| formula | symmetry | functional | remark | calculated band gap [eV] | lab value |
|---|---|---|---|---|---|
| Al2Ga3As5 | #44 | evGW0@r2SCAN | doubtful: differences from other cells or methods may come from unequal k-meshes, smearings or other settings | 1.71 | Al0.40Ga0.60As (alloy, F-43m): band gap 1.92 eV (film, 296 K, band-edge photoluminescence peak energy, composition by AES) |